First-principles data

rearranged form of bare monoclinic HfO2(001), then modified (O replaced by S: 0.9 per nm²), recoil ejection of S from the surface, kick along the outward normal to the S atom, which has 3 S-Hf bonds to the surface and is outermost, 1.06 nm² cell at 0 K, one trajectory after a recoil of 8.566 eV / r2SCAN molecular dynamics / E⊥(S) at t = 7.62 fs: 7.78 eV / E⊥(S) at t = 15.91 fs: 5.96 eV / E⊥(S) at t = 23.9 fs: 4.23 eV / E⊥(S) at t = 35.81 fs: 2.40 eV / E⊥(S) at t = 51.76 fs: 1.37 eV / E⊥(S) at t = 69.76 fs: 0.94 eV